Calculated properties

Crystal  Space group  lab value  Functional  Result
PbSi3CGe3  Pmm2  -  PET-MAD-S 1.6 (machine-learned potential)  lowest zone-centre optic mode frequency (negative when imaginary) 79.81 cm⁻¹
tetragonal BaLa2InN  P4/mmm  -  PET-OMat-S (machine-learned potential)  lowest zone-centre optic mode frequency (negative when imaginary) -79.08 cm⁻¹
cubic GdFe2  F-43m  GdFe2 (C15 Laves (MgCu2 type), Fd-3m): saturation moment per atom 1.2 μB  PBEsol  total magnetic moment per atom 1.01 Bohr magnetons per atom
triclinic trizinc divanadate  P-1  -  MACE-MPA-0 (machine-learned potential)  V/N 13.3 A^3/atom